Calculated properties

[vdW-DF2] KThCuS3 in Cmcm, neutral S vacancy (6-fold site), 36-atom cell, from the pure elements (remark: doubtful: it includes the strain energy of another functional's geometry): defect formation energy = 4.02 eV
[HISS] ZnCd3Se3Te in Cm, (010) surface, 10.7 Å thick film: electron affinity = 3.82 eV